Simulation summary

LDA on r2SCAN+rVV10 geometries gives a free-standing (100) film of 6 cation layers cut from polar orthorhombic (Pca21) HfO2 (polar axis c, 1×2 cell, bare, doped with 1 Ti for Hf per 51 Å² cell, dopants in the second cation layer) (remark: not checked against measurements) a doping reaction energy (reactant: rutile TiO2, by-product: monoclinic HfO2) of 0.089 eV per Ti and a change in vacuum-level offset upon doping (face nearer the dopants minus far face) of -0.02 eV.